Simulation summary

crystal; symmetry; theory; formation energy [eV atom⁻¹]
Ti2GeSi3; Pmm2; r²SCAN; -0.3
Co9Y2Lu; R-3m, rhombohedral; SevenNet-0 (machine-learned potential); -0.2